DFT results

[rev-vdW-DF2//r²SCAN+rVV10] AlF3 on α-cristobalite SiO2(101) with 4.9 single silanols per nm², molecularly adsorbed at 0.61 per nm² (remark: the same calculation in r2SCAN+rVV10 missed its lab check; counts from the monomer, though the vapour can be largely dimers): adsorption energy (negative if bound) = -1.73 eV
[HSE06-D3//r²SCAN+rVV10] Mo(NMe2)4 adsorbed on Si(100)-(2×1), with one OH and one H on each dimer, and every OH on the same side of the row, molecularly adsorbed at 0.85 per nm² (remark: not checked against measurements; the gap nearly closes, so it's sensitive to the cell and method): adsorption energy (negative if bound) = -0.95 eV
[ωB97M-V//r²SCAN+rVV10] W(NtBu)2(NMe2)2 adsorbed on fluorinated α-Al2O3(0001), with 15.3 bridging F per nm², molecularly adsorbed at 0.73 per nm² (remark: not checked against measurements): adsorption energy (negative if bound) = -0.79 eV
[r²SCAN+rVV10//rev-vdW-DF2] Ru(dmpd)2 adsorbed on Ru(0001) precovered with 5.0 H per nm², 1.59 nm² cell, dmpd: 2,4-dimethylpentadienyl (remark: the same calculation in rev-vdW-DF2 missed its lab check on clean surfaces; the search may have missed a lower arrangement of the layer): adsorption energy E_ads (negative = bound) = -1.22 eV, shift in adsorption energy vs. the clean surface (positive if weaker) = 0.31 eV